1. SrMg5Zn2 (Immm), neutral Mg vacancy (9-fold site), 24-atom cell: AM05 DOS within ~0.4 eV of E_F 0.493 states/eV per atom